A surface Al atom (bonded to 3 O, and to O of the adsorbate; 0.5 Å above the adsorbate-free surface's top heavy atom) beside intact adsorbed HCHO on clean α-Al2O3(0001) surface (coverage 0.73 per nm²) was studied in r²SCAN on r²SCAN+rVV10 geometries, where its ground-state q_Bader(Al) equals 2.48 e and its Bader charge of Al with the core hole (hole charge included) equals 2.96 e.